Simulation summary

When the reaction Co(CO)3(NO) → Co(CO)2(NO)* + CO (neutral ligand's displacement) on α-cristobalite SiO2(101) surface with a single-silanol density of 4.9 nm⁻² (slab model with a 1.63 nm² lateral cell) is calculated with RPBE//r2SCAN+rVV10 (remark: not checked against measurements), the adsorption energy before reaction (negative if bound) is 0.28 eV, the net reaction energy including product desorption, from separated reactants to separated products is 1.37 eV, the product-complex energy relative to the separated reactants (products adsorbed, not yet desorbed) is 1.55 eV and the desorption energy of the gas-phase product is -0.18 eV.